- underdense amorphous InGaZnO4 of density 5.53 g/cm³, Zn atom (bonded to 4 O at 1.86 to 2.06 Å), quenched structure 3, no defects: HSE06 on r²SCAN geometries (remark: such values missed their lab check; a learned potential made the glass) ⁶⁷Zn quadrupolar coupling constant C_Q -29.2 MHz